A Zn atom (bonded to 4 O; 3.92 Å from the defect) at an O vacancy (charge 0; the missing O was bonded to 2 In and 2 Zn; nearest metals In at 1.5 Å, Zn at 1.9 Å, In at 2.6 Å, Zn at 3.0 Å and Zn at 3.0 Å) in amorphous In-Zn-O with In:Zn = 1:2 was studied in HSE06 on r2SCAN geometries (remark: such values missed their lab check; a learned potential made the glass), where its quadrupole coupling C_Q of ⁶⁷Zn equals 33.4 MHz. polar Pca2₁ Hf0.5Zr0.5O2 containing Mg on 3.12% of cation sites together with compensating O-site vacancies on 1.56% of O sites (-3% biaxial strain relative to the polar phase's (111) plane, lowest-energy orientation for this phase, one Zr16Hf15MgO63 SQS cell) was studied in DFT-r2SCAN (remark: not checked against measurements), where its energy relative to the polar Pca21 film equals 0.0 meV per formula unit. cleavage of the WOCl2–O bond in gas-phase WO2Cl2 was studied in ωB97M-V//ωB97X-D3(BJ) (remark: not checked against measurements; a ground state's spin is unsure), where its bond dissociation energy at 0 K equals 6.85 eV. Titanium in an interstitial position in beta-Si3N4 (net magnetization 2 μB (q = 0), 1 μB (q = -1), metastable geometry for q = 0) was studied in DFT-r2SCAN (remark: one charge is never the lowest (negative U)), where its mass-weighted displacement ΔQ between the charge states (0/-1) equals 2.81 amu^½ Å and its largest displacement of an atom between the charge states (0/-1) equals 0.36 Å. rutile-structured TiO2 with Ba-for-Ti and F-for-O substitutions (1 and 2, respectively, per 16-f.u. supercell) (most favorable arrangement found, P1 symmetry, no external stress) was studied in DFT-PBEsol (remark: not checked against measurements; the rutile cell is partly reconstructed; the rutile cell can't hold a distortion that may lower it), where its lowest zone-center optical phonon (48-atom cell, no LO-TO splitting) equals 54 cm-1 and its highest zone-center optical phonon (48-atom cell, no LO-TO splitting) equals 843 cm-1. Within ωB97X-D3(BJ), the protonolysis reaction ScBr3(g) + N2H4(g) → Sc(NH2NH)Br2(g) + HBr(g) is found to have a reaction entropy at 298 K and 1 bar of -6.0 J/(mol K) and a zero-point contribution to the reaction enthalpy of -13.7 kJ/mol. Within DFT-r2SCAN, regular Al-O bonding site near the all-amorphous interface of Al2O3 on InGaZnO4 (0.3 Å into the amorphous InGaZnO4 from interface 1, total charge 0, reaction: among the atoms of Al-O + H2, a step that breaks In-O, Zn-O, Zn-O and H-H and forms Zn-O, Zn-H, Zn-O and O-H) (remark: one path at one site in one model; not checked against measurements) is found to have an energy of the initial state relative to the neutral site alone and H2 in the gas of 0.35 eV and an energy of the final state relative to the neutral site alone and H2 in the gas of 1.23 eV. the Σ13 (31-40)[0001] symmetric tilt grain boundary in hcp Zr was studied in DFT-r2SCAN (remark: not checked against measurements; r2SCAN puts another bulk phase lower; may depend on the cell's size; the boundary is a wide layer), where its work of separation to the crystal's plain, relaxed faces equals 3.12 J/m². Within DFT-PBEsol, the P21/c monoclinic phase of ZrO2 with Mg dopants at 3.12% of cation sites and charge-neutralizing O vacancies at 1.56% of sites (+3% biaxial strain relative to the polar phase's (001) plane, lowest-energy orientation for this phase, one Zr31MgO63 SQS cell) (remark: not checked against measurements) is found to have a shortest edge of the pseudocubic cell of 5.105 Å, a middle edge of the pseudocubic cell of 5.200 Å and a longest edge of the pseudocubic cell of 5.405 Å. The reaction Si-O + NH3 → Si-NH2 + H-O of one molecule with one Si-O bond in a-SiO2 (one scissile bond of 1.63 Å selected for a low-lying transition state, with 4 O around the target Si and 2 Si around the leaving O, whose other bond is at 143° to it) was studied in rev-vdW-DF2 on r2SCAN+rVV10 geometries (remark: the same calculation in r2SCAN+rVV10 missed its lab check on reaction energies; a learned potential made the glass), where its reaction energy (from the free gas and the empty glass, negative if favourable) equals -0.21 eV. Within HSE06 ΔSCF on r2SCAN+rVV10 geometries, a surface Al atom (bonded to 5 O, and to O of the adsorbate; 1.9 Å below the adsorbate-free surface's top heavy atom) beside intact adsorbed benzaldehyde on amorphous Al2O3 bearing 7.2 OH groups per square nanometer (adsorbate coverage of 0.90 per nm²) (remark: its lab check passed, but had no case like this; one small patch, and a learned potential made the glass; the surface is metastable, as it has a lower form; its calibration, in a metal, may not carry over) is found to have a core-level Al 2p3/2 binding energy (from the vacuum level of the adsorbate-free surface, calibrated to one measured line) of 79.97 eV. Within rev-vdW-DF2, CH2NCH(ads) → CHNCH(ads) + H(ads) on IrAl(110) with mixed Al/Ir termination (remark: this method missed its lab check) is found to have an activation barrier from the adsorbed reactant of 0.54 eV. gaseous Mn(EtCp)2 (name: bis(ethylcyclopentadienyl)manganese) was studied in PBE0-D3(BJ)//ωB97X-D3(BJ) (remark: a ground state's spin is unsure), where its vertical ionization energy equals 5.63 eV and its adiabatic ionization energy equals 5.63 eV. Within DFT-HSE06, regular In-O bonding site near the all-amorphous interface of Al2O3 on InGaZn4O7 (2.0 Å into the amorphous InGaZn4O7 from interface 2, total charge 0, reaction: among the atoms of In-O + HF, a step that breaks In-O, Zn-F, Zn-O, Zn-O, O-H and Al-O and forms In-F, Zn-O, Zn-O, Zn-F, O-Al, Al-O and O-H) (remark: one path at one site in one model; a more direct path may be much lower; not checked against measurements) is found to have a forward barrier of 0.51 eV and a reverse barrier of 1.18 eV. thermal ALD of RuSi on Ru/Si-terminated CsCl-type RuSi(110) from RuCl4, then SiH2I2 (doses: 10 Pa for 2 s then 100 Pa for 10 s, with 5 s purges) was studied in a mean-field microkinetic model on optB88-vdW//rev-vdW-DF2 (worse than guessing on published processes) (remark: this model missed its lab check; growth from the precursor alone may be false; some by-products' volatility is assumed; unlimited, CVD-like growth from an endless supply of gas, off the film's composition; the amount may depend on the film's assumed reach), where its net Ru growth per cycle (400 °C) equals 37 atoms/nm² and its net Si growth per cycle (400 °C) equals 56 atoms/nm². the aqueous reaction with reactants SiF2(NHSiH3)2 and H2O and products SiH3(NH2) and SiF2(OH)(NHSiH3) (purely implicit solvation in pure water, undissociated molecules at 1 M) was studied in PBE0-D3(BJ)/SMD//B3LYP-D4 (remark: checked against only a few measurements), where its Gibbs energy of reaction at 25 °C equals -29.5 kJ/mol. the cleavage of the Ge–O bond by HF in water for the GeF3-OGe(OH)3 cluster model of GeO2 (with 3 extra explicit water molecules and 1 M etchant, via an associative route) was studied in PBE0-D3(BJ)/SMD//B3LYP-D4 (remark: this method missed its lab check), where its Gibbs energy of the reactant complex relative to the separated reactants (25 °C) equals 13.9 kJ/mol, its Gibbs energy of the first intermediate relative to the separated reactants (adduct, 25 °C) equals -37.4 kJ/mol, its Gibbs energy of the second transition state relative to the separated reactants (Ge-O forms, 25 °C) equals -18.9 kJ/mol, its Gibbs energy of the second intermediate relative to the separated reactants (adduct, 25 °C) equals -35.4 kJ/mol, its Gibbs energy of the third intermediate relative to the separated reactants (adduct, 25 °C) equals -40.9 kJ/mol and its Gibbs energy of the fourth intermediate relative to the separated reactants (adduct, 25 °C) equals -30.9 kJ/mol. V_O in amorphous In-Ga-Zn-O (In:Ga:Zn = 1:2:1 at. ratio) (averaged over O sites with 2 In + 1 Ga neighbours) was studied in DFT-r2SCAN (remark: a learned potential made the glass; not checked against measurements), where its energy relative to the average O site (charge +2) equals -0.02 eV. Within harmonic transition-state theory on rev-vdW-DF2, the reaction MoF5* + SiH3* → MoF4* + SiH3F* on the Si-terminated Mo3Si(110) surface (remark: this method missed its lab check on barriers) is found to have a log10 of the forward rate constant in s⁻¹ (200 °C, per site at unit coverages) of 7.3, a log10 of the forward rate constant in s⁻¹ (300 °C, per site at unit coverages) of 8.2 and a log10 of the forward rate constant in s⁻¹ (400 °C, per site at unit coverages) of 8.9. Within DD-r2SCAN, Mg on Hf's site in HfZrO4 [Pc] (net spin 1 μB at charge +1 and 0 μB at charge 0, in a metastable form at charge 0) (remark: the same atoms are lower as another defect) is found to have a transition level above valence band (+1/0) of 1.21 eV and a transition level below conduction band (+1/0) of 5.12 eV. Within DD-RSH-CAM, Ge on Se's site in 2H-MoSe2 [P63/mmc] is found to have a zero phonon line (electron capture at charge 0) of 0.87 eV, a relaxation energy (electron capture at charge 0) of 0.12 eV, a mean phonon energy (electron capture at charge 0) of 26 meV, a lower bound on the Huang Rhys factor (electron capture at charge 0) of 4.7, a classical barrier to nonradiative capture (electron capture at charge 0) of 1.17 eV and an emission peak if radiative (electron capture at charge 0) of 0.75 eV. Within DFT-r2SCAN, an O atom (bonded to 1 In, 1 Ga and 2 Zn; 3.90 Å from the defect) at interstitial H (charge -1; as a hydroxyl; nearest metals In at 2.5 Å, In at 2.5 Å, In at 2.7 Å, Zn at 2.8 Å and Zn at 2.8 Å) in a-InGaZnO4 (cooling rate 3 K/ps) (remark: not checked against measurements; a learned potential made the glass; it may ionize in a larger cell; metals trap two of the electrons, and in HSE06 such forms are almost never as stable as charge +1; includes a lasting rearrangement of the glass; without the cell's charged background, about 0.2 eV higher per unit of positive charge; with the core hole its sign may differ) is found to have an initial-state O 1s binding-energy shift (relative to its element's mean in the defect-free film) of 0.16 eV and an initial-state O 1s binding-energy shift (relative to the same atom without the defect) of 0.17 eV. Within rev-vdW-DF2, adsorbed cyclo[C(CH(CH3)2)CH2CH2C(CH3)CHCH] on the Ru(0001) surface is found to have a zero-point energy change on adsorption of -0.12 eV, a net Bader charge on the adsorbate of -0.29 e, a work function change on adsorption (one adsorbate per 1.59 nm²) of -1.05 eV and a highest harmonic wavenumber of the adsorbate of 3017 cm-1. the cleavage of the B–O bond by H3PO4 in water for the B(OH)2-OB(OH)2 cluster model of B2O3 (with 3 extra explicit water molecules and 1 M etchant, via an associative route) was studied in ωB97M-V/C-PCM//B3LYP-D4 (remark: this method missed its lab check), where its Gibbs energy of the reactant complex relative to the separated reactants (25 °C) equals 19.8 kJ/mol, its Gibbs energy of the first transition state relative to the separated reactants (B-O forms, 25 °C) equals 40.7 kJ/mol, its Gibbs energy of the first intermediate relative to the separated reactants (adduct, 25 °C) equals 40.9 kJ/mol, its Gibbs energy of the second intermediate relative to the separated reactants (adduct, 25 °C) equals 42.7 kJ/mol, its Gibbs energy of the third transition state relative to the separated reactants (B-O breaks, 25 °C) equals 39.0 kJ/mol and its Gibbs energy of the product complex relative to the separated reactants (25 °C) equals 15.5 kJ/mol.